Within r²SCAN+U, cubic Ca6VO8 (space group Fm-3m, No. 225) (remark: the magnetic order is undecided) is found to have a largest site-resolved magnetic moment of 0.83 μ_B, a saturation magnetization of 0.06 T and an E(lowest non-FM order) − E(FM) of 0.0 meV per magnetic atom.

Within r2SCAN, Y6Zr21C26 (space group Fm-3m) is found to have a largest site-resolved magnetic moment of 0.02 μ_B, a saturation magnetization of 0.02 T and an abs((N_↑ − N_↓)/(N_↑ + N_↓)) at EF of 8 %.

Within r²SCAN+U+rVV10, triclinic Co8(HPO2Cl)(H2PO2)7Cl8·8H2O (space group P1, No. 1) is found to have a largest site-resolved magnetic moment of 2.62 μ_B, a saturation magnetization of 0.00 T and an E(lowest non-FM order) − E(FM) of -3 meV per magnetic atom.

Within r²SCAN+U, NbWO5 (space group Pnma) is found to have a largest site-resolved magnetic moment of 0.35 μ_B, a saturation magnetization of 0.00 T and an E(lowest non-FM order) − E(FM) of -1 meV per magnetic atom.

Within r2SCAN, orthorhombic ThCo3 (space group Pnma, No. 62) is found to have a largest site-resolved magnetic moment of 1.81 μ_B, a saturation magnetization of 0.67 T, an abs((N_↑ − N_↓)/(N_↑ + N_↓)) at EF of 37 % and an E(lowest non-FM order) − E(FM) of 49 meV per magnetic atom.

Within r2SCAN, cubic Ti3Cu2O (space group P4132, No. 213) (remark: the magnetic order is undecided) is found to have a largest site-resolved magnetic moment of 0.43 μ_B, a saturation magnetization of 0.00 T, an abs((N_↑ − N_↓)/(N_↑ + N_↓)) at EF of 0.00 % and an E(lowest non-FM order) − E(FM) of -4 meV per magnetic atom.

Within HSE06, cubic Sc2V2O7 (space group Fd-3m, No. 227) is found to have a largest site-resolved magnetic moment of 0.80 μ_B, a saturation magnetization of 0.21 T and an E(lowest non-FM order) − E(FM) of 4 meV per magnetic atom.

cubic Ca2Ru2O7 (space group Fd-3m, No. 227) was studied in r²SCAN+rVV10, where its largest site-resolved magnetic moment equals 1.36 μ_B, its saturation magnetization equals 0.00 T and its E(lowest non-FM order) − E(FM) equals -138 meV per magnetic atom.

Within r2SCAN, monoclinic CoPt2O (space group C2/m, No. 12) is found to have a largest site-resolved magnetic moment of 2.06 μ_B, a saturation magnetization of 0.00 T, an abs((N_↑ − N_↓)/(N_↑ + N_↓)) at EF of 0.00 % and an E(lowest non-FM order) − E(FM) of -79 meV per magnetic atom.

tetragonal SrFeO4 (space group I41/a, No. 88) was studied in r2SCAN, where its largest site-resolved magnetic moment equals 1.27 μ_B, its saturation magnetization equals 0.00 T and its E(lowest non-FM order) − E(FM) equals -10 meV per magnetic atom.

monoclinic La2NiGeO6 (space group P21/c, No. 14) was studied in r²SCAN+U, where its largest site-resolved magnetic moment equals 1.70 μ_B, its saturation magnetization equals 0.00 T and its E(lowest non-FM order) − E(FM) equals -9 meV per magnetic atom.

orthorhombic EuYRh6B4 (space group Pmmm, No. 47) was studied in r2SCAN (remark: the magnetic order is undecided), where its largest site-resolved magnetic moment equals 6.72 μ_B, its saturation magnetization equals 0.00 T, its abs((N_↑ − N_↓)/(N_↑ + N_↓)) at EF equals 0.00 % and its E(lowest non-FM order) − E(FM) equals -1 meV per magnetic atom.